Simulation summary

DFT-r2SCAN gives zinc phosphorus trisulfide (C2/m, monoclinic) a cohesive energy of 3.27 eV per atom.
r2SCAN+rVV10 gives Ag2CrO4 (Pnma) a cohesive energy of 4.26 eV per atom.
RPA gives CdCl2-type nickel(II) chloride (cell and atomic positions from r²SCAN+U+rVV10) a cohesive energy of 3.17 eV per atom. As measured, it has a cohesive energy of 3.37 eV per atom (heats of formation).
DFT-r2SCAN predicts that rhombohedral LaAlO3 (R-3c) has a cohesive energy of 6.82 eV per atom.
DFT-r2SCAN gives Fe3Al2Si3O12 (Ia-3d, cubic) a cohesive energy of 6.01 eV per atom.
DFT-r2SCAN gives Sr2YbNbO6 (P21/c, monoclinic) a cohesive energy of 6.20 eV per atom.
r2SCAN+rVV10 predicts that cooperite (platinum(II) sulfide) has a cohesive energy of 5.12 eV per atom. Measurements on it find a cohesive energy of 4.83 eV per atom.
DFT-r2SCAN gives tetragonal barium tungstate a cohesive energy of 6.42 eV per atom.